Simulation summary

A surface As atom (bonded to Ga and In, and to O of the adsorbate; 1.1 Å above the adsorbate-free surface's top heavy atom) beside intact adsorbed O2 on clean In0.5Ga0.5As(110) surface (adsorption density 0.69 nm⁻²) was studied in r²SCAN on r²SCAN+rVV10 geometries (remark: the alloy is an ordered stand-in; a bond of the surface opens), where its Bader effective charge of arsenic in the ground state equals 0.18 e and its Bader charge of As with the core hole (hole charge included) equals 0.16 e.
Within r²SCAN+rVV10 with HSE06 band edges, Si substituting for Sb (SiSb) in BiSbTe3 (space group P2/m) (ordered compound, μ_i set to the pure elements) (remark: an unsure finite-size correction; not checked against measurements) is found to have a formation energy with the Fermi level at midgap of 0.81 eV and a stable charge state q at midgap E_F of -1 e.
Within HSE06 ΔSCF on r²SCAN+rVV10 geometries, a surface Al atom (bonded to F and 3 N; 1.7 Å below the adsorbate-free surface's top heavy atom) beside intact adsorbed GaMe3 on AlN (0001) face with adsorbed fluorine (F/top-layer Al atomic ratio = 0.75) (adsorption density 1.00 nm⁻²) (remark: its lab check passed, but had no case like this; the slab has an unscreened polarization field; the slab's own field lowers the top's lines by roughly 0.55 eV against the substrate's; at best metastable, as a reacted form is lower; a bond of the surface opens) is found to have an Al 2p3/2 chemical shift referenced to the substrate's own Al 2p3/2 line of -0.45 eV.
Sr on La's site next to interstitial H in rhombohedral LaAlO3 (space group R-3c) (in its lowest form at each charge) was studied in HSE06 (remark: rough, as the host's stress is far from linear; the pair may not be bound; it may have changed its form; not checked against measurements), where its formation enthalpy change of the defect in charge state -2 with -2% equibiaxial strain in the (001) plane, Fermi energy at the valence-band edge equals 136 meV, its formation enthalpy change of the defect in charge state -2 with +2% equibiaxial strain in the (001) plane, Fermi energy at the valence-band edge equals -486 meV and its change in defect formation energy at +1% strain under uniaxial stress along [100] for charge state -2, most favorable orientation, Fermi level at the VBM equals -207 meV.
the aqueous cleavage of the Hf-O bond of HfF3-OSi(OH)3 (a cluster model of a silicate of Hf) by H3PO4 (3 further explicit waters, etchant at 1 mol/L, a path on which the metal first binds the new group) was studied in ωB97M-V/C-PCM//B3LYP-D4 (remark: this method missed its lab check; includes the metal's uptake of water; the metal may hold too few waters; forms with a further bridge, which can be much lower, were left out), where its Gibbs free energy of the first transition state (Hf-O bond formation) relative to the separated reactants at 25 °C equals -89.1 kJ mol⁻¹ and its relative free energy ΔG of IM1 at 25 °C (bond still intact, new ligand other than water at the metal centre, separated reactants taken as zero) equals -92.7 kJ mol⁻¹.
The band of the Si-O stretch of O bonded to Ge and Si (mixed with the Ge-O stretch of O bonded to Ge and Si; one mode per cell) at the reacting site after the step Ge-O-H* + Hf(NMe2)4 → Ge-O-Hf(NMe2)3* + HNMe2 (earlier: GeCl4 binds at O-H and loses Cl as HCl, then H2O replaces the grafted group's Cl with OH, releasing HCl (three times)) on α-cristobalite SiO2(101) with 4.9 single silanols per nm² (1.6 nm² cell) was studied in r²SCAN+rVV10 (remark: such values missed their lab check in r2SCAN+rVV10; the product may have lower forms), where its harmonic wavenumber equals 1087 cm-1 and its harmonic frequency of the deuterated isotopologue (D replacing H) equals 1093 cm-1.
Ga-vacancy defect near the interface of a pseudomorphically strained Al0.25Ga0.75N epilayer on GaN(0001) (d = 1.0 Å from interface 1 into GaN, (0001) Ga-face of GaN abutting Al0.25Ga0.75N, NN: 4 N) was studied in TASK (remark: one site in one model; the same calculation in HSE06 missed its lab check), where its U_eff = E(q+1) + E(q−1) − 2E(q) at q = -1 equals 0.42 eV and its U_eff = E(q+1) + E(q−1) − 2E(q) at q = -2 equals 0.43 eV.
A C atom (in CH3; bonded to 3 H, and to 3 Ta of the surface) of reacted AlMe3 (split into C2H5Al (on Ta), H (on Ta) and CH3 (on Ta)) on clean Ta(110) (adsorption density 0.81 nm⁻²) was studied in r²SCAN+rVV10 (remark: other products may be lower), where its distance from C to its nearest bonded H neighbour equals 1.11 Å, its C-H bond length (max) equals 1.12 Å, its shortest adsorbate–surface C–Ta distance equals 2.37 Å, its max. C-Ta bond length (adsorbate-substrate) equals 2.48 Å and its height z (z = 0 at the top heavy atom of the adsorbate-free surface) equals 1.8 Å.
a polar o-phase (Pca21) Hf0.5Zr0.5O2 (001) film with 4 layers of metal ions and vacuum on both sides (c-axis polarization, plane-by-plane Hf/Zr alternation, 1×2 surface supercell, 1 extra O²⁻ on the positive surface and as many missing from the negative surface per 53 Å²) was studied in HSE06 on r²SCAN+rVV10 geometries (remark: not checked against measurements; it may have no barrier to the lower form; only metastable; the k-mesh can miss a band edge), where its ionization potential (IP) on the positive-polarization side equals 7.78 eV, its electron affinity (EA) on the face with positive polarisation charge equals 3.22 eV and its EA (negative polar face) equals 3.47 eV.
H2O2 adsorbed on the Rh(111) surface precovered with 3.0 × 10^14 CH2CHCH2/cm² (surface cell area 1.01 nm²) was studied in r²SCAN+rVV10//rev-vdW-DF2 (remark: the same calculation in rev-vdW-DF2 missed its lab check on clean surfaces; the slab's lower magnetic state isn't used), where its E_ads (negative if bound) equals -0.76 eV.
Within HSE06 on r²SCAN geometries, Ga-site Be at the Ga-core Frank partial dislocation of vacancy character in GaAs (gallium arsenide) (space group F-43m) (b = 1/3⟨111⟩, ξ = ⟨110⟩, SF plane (111), best core geometry from the search, supercell length 16.0 Å per defect along the line) (remark: the same calculation in r2SCAN missed its lab check in Si; includes the potential of a charged line, which depends on the cell) is found to have a segregation energy to the dislocation for charge state -1, sign chosen so that positive means attraction of 0.14 eV.
Within r2SCAN, an In atom (neighbours O at 2.00, 2.06, 2.07 and 2.14 Å; nearest metal Zn at 3.34 Å; 2.29 Å from the defect) at an O vacancy (charge +2; the missing O was bonded to 1 In, 1 Ga and 1 Zn; nearest metals Zn at 1.8 Å, In at 2.3 Å, Ga at 2.5 Å, Ga at 3.5 Å and In at 4.0 Å) in amorphous InGaZnO4 with a low mass density of 5.24 g cm⁻³ (remark: such values missed their lab check, which had only other elements; a learned potential made the glass; includes a lasting rearrangement of the glass; the sign means little, as η is near 1) is found to have a ¹¹⁵In quadrupole coupling C_Q (eQV_zz/h) of -263 MHz and an EFG tensor asymmetry of 0.96.
Within HSE06, a defect pair of Lu substituting for Hf and Sn substituting for Hf (LuHf–SnHf) in monoclinic hafnia (lowest-energy configuration for each charge state) (remark: not checked against measurements) is found to have an E(0/-) - E_VBM of 0.58 eV, a pressure coefficient of the (0/-1) charge transition level with respect to the valence band edge of -9 meV/GPa and a pressure coefficient of the energy separation from the (0/-1) level up to the CBM of 9 meV/GPa.
Within HSE06 on r²SCAN geometries, an O atom (bonded to 4 Zn; 2.95 Å from the defect) at interstitial H (charge -1; as a hydroxyl; nearest metals Zn at 2.5 Å, Zn at 2.6 Å, Zn at 2.7 Å, Zn at 2.7 Å and Zn at 2.8 Å) in a-In-Zn-O (cation ratio In:Zn = 1:3) (remark: such values missed their lab check; a learned potential made the glass; it may ionize in a larger cell; metals trap two of the electrons, and in HSE06 such forms are almost never as stable as charge +1; includes a lasting rearrangement of the glass; the sign means little, as η is near 1) is found to have a nuclear quadrupole coupling constant C_Q of ¹⁷O of 1.39 MHz.
An ordered monolayer of the alkyne C8H6 (R-C≡CH → RCC* + ½ H2, R = phenyl) on bare TiN(100) was studied in rev-vdW-DF2 (remark: this kind of calculation missed its lab check), where its most stable coverage by energy per molecule (among 3.2, 3.74 and 4.48) equals 3.20 molecules/nm².
Within r²SCAN molecular dynamics, a struck Ga lattice atom in GaSb (gallium antimonide) (space group F-43m) (E_recoil = 7.57 eV, single run, T = 0 K, N = 144 atoms, CN = 4 (Sb), PKA direction [0.27 -0.77 1], 48° off the PKA→Sb bond vector, impact parameter b = 1.1 Å to Ga 4.2 Å ahead) is found to have a recoil atom kinetic energy after 59.82 fs of 3.35 eV, a recoil atom kinetic energy after 88.35 fs of 2.04 eV, a recoil atom kinetic energy after 135.44 fs of 0.58 eV, a recoil atom kinetic energy after 195.44 fs of 0.21 eV, a recoil atom kinetic energy after 292.94 fs of 0.29 eV and a recoil atom kinetic energy after 435.44 fs of 0.02 eV.
Within r²SCAN+rVV10, the etch step (*Si)(*SiH)2SiBr + HBr(g) → (*Si)(*SiH)SiBr2 + *SiH2 (HBr breaking the Si-Si chain bond) on Si(110) surface with each topmost Si atom bonded to one H atom (1.25 nm² surface cell) is found to have a length of the new silicon–bromine bond in the reaction product of 2.28 Å and a length of the new silicon–hydrogen bond in the reaction product of 1.51 Å.
one Cl atom on free-standing monolayer h-BN with a four-atom hole (one B and its three neighbours) (at the transition state for passing through) was studied in r²SCAN+rVV10 (remark: bonds of the sheet break open), where its highest harmonic normal-mode frequency of the guest with all host atoms fixed equals 474 cm-1 and its harmonic wavenumber ν̃ of the 2nd highest guest mode (rigid membrane) equals 375 cm-1.
Within RPBE on r²SCAN geometries, Ge on Al's site in IrAl (space group Pm-3m) (remark: not checked against measurements) is found to have a dissolution energy of Ge with elemental bulk Ge and Al as reference states of 2.53 eV.
Sb at the symmetric Σ7 [-111] tilt grain boundary on the (321) plane in bcc Mo (replacing the least crowded molybdenum atom, one solute atom for every 0.93 nm²) was studied in r2SCAN (remark: this method missed its lab check), where its ΔE_seg (bulk Mo substitutional reference, negative = exothermic segregation) equals -0.97 eV.
Within r2SCAN, an added boron atom in amorphous Ti37Al27C36 (in one cell, at the most stable site, with nearby atoms C 1.63, Ti 2.32, Ti 2.35, Ti 2.36, Ti 2.38, Ti 2.43, Ti 2.48 Å away) (remark: a most stable site has a host atom moved to another place, and a lower one may have been missed; a learned potential made the glass) is found to have a vibration frequency of the softest of the three boron modes in a static host of 409 cm-1, an intermediate of the three vibrational eigenfrequencies of the B atom in a static host of 522 cm-1 and a boron vibrational wavenumber in the fixed host (highest of three modes) of 665 cm-1.
Within LAK on r²SCAN geometries, an O atom (bonded to 2 Ga and 1 Zn; 3.06 Å from the defect) (the higher in coupling of 2 such) at interstitial H (charge +1; as a hydroxyl; nearest metals Zn at 2.4 Å, Zn at 2.5 Å, Ga at 2.6 Å, Zn at 2.7 Å and Ga at 3.4 Å) in a-Ga-Zn-O (cation ratio Ga:Zn = 1:2) (remark: such values missed their lab check; a learned potential made the glass; includes a lasting rearrangement of the glass) is found to have a nuclear quadrupole coupling constant C_Q of ¹⁷O of 5.85 MHz.
Within HSE06, a near-interface Si vacancy with added H at HfSiO4 on Si(001) (top interface HfSiO4/Si(001), no. 1, 3.1 Å on the Si side) (remark: one site in one model) is found to have a net spin magnetic moment in charge state 0 of 1 μ_B, a nearest-neighbor distance of the H atom, to Si, charge state 0 of 1.508 Å, an IAO charge on the hydrogen atom (q = 0) of -0.09 e and a peak single-atom spin from Hirshfeld population analysis, on Si, in the 0 charge state of 0.45 μ_B.
the reaction ZrCp2Cl2* + SiH3* → ZrCp2Cl* + SiH3Cl* on Si-terminated ZrSi2(021) (axes c < a < b) was studied in harmonic transition-state theory on r²SCAN+rVV10//rev-vdW-DF2 (remark: the same calculation in rev-vdW-DF2 missed its lab check on barriers; the barrier may be far too high, as the path may not begin at the reactant's lowest pose), where its log10 of the forward rate coefficient in s⁻¹ per surface site at 200 °C, for unit coverages of the reactants equals -4.5, its log10 of the forward rate coefficient in s⁻¹ per surface site at 300 °C, for unit coverages of the reactants equals -1.6, its log10 of the forward rate coefficient in s⁻¹ per surface site at 400 °C, for unit coverages of the reactants equals 0.5 and its log₁₀(k_−1/s⁻¹), reverse step, per site with θ = 1 for each reacting adsorbate, T = 300 °C equals 9.0.
diffusion of the pair of substitutional S and a vacancy on Si sites along the (011) twin boundary in C54 TiSi2 (with a the shortest axis and c the longest) was studied in r2SCAN (remark: not checked against measurements), where its [100] migration barrier equals 1.64 eV, its [01-1] migration barrier equals 1.64 eV, its migration barrier along the easiest direction, referenced to bulk equals 0.74 eV and its migration barrier in the easiest direction minus the bulk's, plus the segregation energy equals 0.13 eV.
Within r²SCAN+rVV10, Er on Ga's site in GaAlSb2 (space group P-4m2) (an ordered alloy) is found to have a Bader charge of the Er atom in charge state 0 of 1.61 e.
Within rev-vdW-DF2, the reaction SiCl3F* → SiCl2F* + Cl* on Si/Ti-terminated Ti5Si3(0001) (remark: the program warned about an electronic state; the barrier may be too low, as DFT didn't follow the whole path) is found to have a stretched Si-Cl bond length in the TS geometry (bond breaking) of 2.67 Å, a magnitude of the TS imaginary frequency with the slab atoms held fixed of 24 cm-1, a net atomic Bader charges summed over the adsorbate in the transition state of -1.29 e and a ZPE difference between transition state and initial state of 0.00 eV.
An O atom (bonded to 2 Ga; 3.89 Å from the defect) at an O vacancy (charge +2; the missing O was bonded to 3 Ga; nearest metals Ga at 1.8 Å, Ga at 2.5 Å, Ga at 2.5 Å, Ga at 2.5 Å and Ga at 3.1 Å) in amorphous Ga2O3 was studied in r2SCAN (remark: such values missed their lab check; a learned potential made the glass; includes a lasting rearrangement of the glass), where its nuclear quadrupole coupling constant C_Q of ¹⁷O equals 4.86 MHz and its EFG tensor asymmetry equals 0.71.
Within HSE06, a near-interface V_N–F defect in the Al2SiO5/GaN(0001) stack (Ga-face GaN(0001)/Al2SiO5, interface no. 1, 1.5 Å on the GaN side) (remark: one site in one model; its depth differs with its charge) is found to have a net spin magnetic moment in charge state 0 of 0.00 μ_B, a nearest-neighbor distance of the F atom, to Ga, charge state 0 of 1.898 Å and an IAO charge on the fluorine atom (q = 0) of -0.45 e.
Within detailed balance with unit sticking on rev-vdW-DF2, SiI3OC(CH3)(CHC(CH3)(O)) adsorbed on Ni/Si-terminated NiSi(010) (axes b < a < c) (remark: this method missed its lab check on binding energies; a lower, chelated state may have been missed) is found to have a log10 of the desorption rate constant in s⁻¹ at 200 °C of -9.4, a log10 of the desorption rate constant in s⁻¹ at 300 °C of -4.2 and a log10 of the desorption rate constant in s⁻¹ at 400 °C of -0.5.
the aqueous cleavage of the Si-Si bond of SiH2F-SiH3 (a cluster model of silicon) by NH2O⁻ (3 further explicit waters, etchant at 1 mol/L, associative path) was studied in DLPNO-CCSD(T)/CBS//B3LYP-D4 plus ωB97M-V/SMD solvation (remark: this method missed its lab check), where its Gibbs free energy change at 25 °C from the separated reactants to transition state 4 (H-transfer step) equals -3.0 kJ mol⁻¹ and its Gibbs free energy of the product complex relative to the separated reactants at 25 °C equals -142.8 kJ mol⁻¹.
w-ZnS:Mg with Mg at 41.7% of cation sites (zero pressure, single Zn28Mg20S48 SQS realization, uniform (no nucleation or domain walls) switching through the layered hexagonal structure) was studied in LDA (remark: the same calculation in r2SCAN+rVV10 missed its lab check; real films switch at far lower fields), where its E_c (intrinsic, max. path slope, forward) equals 28.4 MV/cm and its intrinsic switching field from the maximum slope of the energy path, backward equals 28.5 MV/cm.